DFT results

L12 VPt3, Ti substituting for vanadium, with 25% titanium by r2SCAN → DOS near EF (about ±0.4 eV) 0.747 states/eV per atom, spin polarization near the Fermi level 55.60 %, net spin magnetisation per cell 4.507 μ_B, maximum atom-resolved spin moment 1.698 μ_B